At the transition-state theory on PBEsol with r2SCAN+rVV10's prefactor level, a single Fe adatom at a close-packed step on vicinal Mo(110) (remark: the same calculation in r2SCAN+rVV10 missed its lab check on barriers) shows an edge-diffusion jump rate per path along the base of the step at 25 °C of 8900 s⁻¹, an edge-diffusion jump rate per path along the base of the step at 100 °C of 460000 s⁻¹, an edge-diffusion jump rate per path along the base of the step at 250 °C of 4.1e+07 s⁻¹ and an edge-diffusion jump rate per path along the base of the step at 400 °C of 4.9e+08 s⁻¹. At the r2SCAN ΔSCF level, the Mg_Si–B_C center in 4H-carborundum (P63mc) (4H polytype, charge -1, on the C site with 4 Si at 1.89 Å and the Si site with 4 C at 1.89 to 1.90 Å, atom: Si with 3 C at 1.87 to 1.91 Å and 1 B at 1.92 Å, 1.9 Å from the defect) (remark: such values missed their lab check; the frozen core may make Si's shifts 10 to 20% too large) shows a Si 2p binding energy shift with respect to the corresponding site in the pristine bulk of -0.82 eV, a Si 2p core-level shift with respect to the site-averaged pristine bulk value of -0.83 eV, a Si 2p initial-state CLS vs. the equivalent site in defect-free bulk of -0.72 eV and a screening contribution to the Si 2p binding-energy shift with respect to the corresponding site in the pristine crystal of -0.10 eV. At the r2SCAN ΔSCF on r2SCAN+rVV10 geometries level, a surface Hf atom (bonded to 4 O, and to 2 C of the adsorbate; 0.8 Å below the adsorbate-free surface's top heavy atom) beside intact adsorbed RuCp2 on bare monoclinic-phase HfO2 (001) substrate (at a coverage of 0.95/nm²) (remark: its lab check passed, but had no case like this; the surface is metastable, as it has a lower form; its calibration, in a metal, may not carry over; a bond of the surface opens; less sure, as electrons probably drifted into a level that the hole pulls down; less sure for a transition metal in a compound) shows a Hf 4f7/2 binding energy (referenced to the vacuum level of the adsorbate-free surface, calibrated to one measured line) of 22.20 eV. At the DFT (PBEsol) level, the band of the Mo-O stretch of O bonded to Mo (one mode per cell) at the reacting site after the step MoO2Cl2 → MoOCl2* + O* on bare platinum (111) substrate (A_cell = 1.1 nm²) (remark: not checked against measurements; the product may have lower forms) shows an infrared intensity per cell for polarization perpendicular to the surface of 20 km/mol.